When interstitial fluorine in Mo₂C (space group Pbcn) (another low-energy site, F with 6 Mo and 5 C neighbors, 1.87 Å from the nearest ideal Mo lattice position) is calculated with PBEsol on rescaled r2SCAN geometries (remark: not checked against measurements), the relative energy E_rel with respect to the site most favoured by r2SCAN (F with 3 Mo and 1 C neighbours, no zero-point correction) is -0.09 eV.
We ran RPBE on rescaled r2SCAN geometries on interstitial boron in Ni₂Al₃ (space group P3̄m1) (other low-energy configuration (not the ground-state site), B next to 3 Ni and 4 Al, Al host atoms pushed off lattice sites, d = 1.22 Å to nearest ideal Al site) (remark: not checked against measurements; the lowest interstitial has a host atom off its site, which may take a high barrier to reach) and found that its relative energy E_rel with respect to the site most favoured by r2SCAN (B with 8 Al and 3 Ni neighbours, host Ni pushed off its lattice site, no zero-point correction) is 0.02 eV.
When interstitial chlorine in TiC (space group Fm3̄m) (alternative low-energy site, Cl kicks out a host C atom and occupies its site, coordinated by 6 Ti and 5 C, 0.05 Å from the nearest ideal C position, with host C displaced off-lattice) is calculated with DFT-r2SCAN (remark: not checked against measurements; the lowest interstitial has a host atom off its site, which may take a high barrier to reach), the relative energy E_rel with respect to the site most favoured by r2SCAN (Cl with 6 Ti and 4 C neighbours, host C pushed off its lattice site, no zero-point correction) is 0.02 eV.
When interstitial argon in Ni₂Si (space group Pnma) (another low site, Ar takes a site of Si and pushes that atom out, Ar next to 10 Ni and 1 Si, host Si/Ni displaced off the lattice sites, 0.21 Å from the nearest ideal Si site) is calculated with r2SCAN+rVV10 on rescaled r2SCAN geometries (remark: not checked against measurements; the whole cell distorts with the interstitial, so it may depend much on the cell's size; the small cell strains the interstitial, raising its energy), the energy difference from r2SCAN's most stable Ar site with 9 Ni plus 1 Si neighbors and off-lattice host Si/Ni, excluding ZPE is 0.01 eV.